First-principles data

When the •Ga≡N3 defect near the Al₂O₃/Al₀.₂₅Ga₀.₇₅N(0001) interface (0.9 Å into the Al0.25Ga0.75N from interface 1, the Ga face, (0001), of Al0.25Ga0.75N against Al2O3, total charge 0, reaction: Ga-H → bare Ga + H on a nearby anion) is calculated with r2SCAN + harmonic transition-state theory (remark: one path at one site in one model; only H's modes are counted; no tunnelling; not checked against measurements), the forward H/D kinetic isotope effect at 125 °C is 1.7, the forward H/D kinetic isotope effect at 400 °C is 1.6, the kinetic isotope effect on the reverse rate constant, k_H/k_D, at 125 °C is 3.3 and the kinetic isotope effect on the reverse rate constant, k_H/k_D, at 400 °C is 2.2.